## NiPtTaTe2 [Pnma]
r2SCAN+rVV10 results
modulus of rigidity: 26 GPa
E-modulus: 67 GPa

## CuHgO2 [P2_1/c]
r²SCAN results
modulus of rigidity: 28 GPa
E-modulus: 76 GPa

## alpha-MoB2 [P6/mmm]
r²SCAN results
modulus of rigidity: 172 GPa
E-modulus: 437 GPa
experiment: MoB2 (phase not stated): Young's modulus = 569 GPa

## Ti2VO6 [Cc]
r2SCAN+U results
modulus of rigidity: 106 GPa
E-modulus: 271 GPa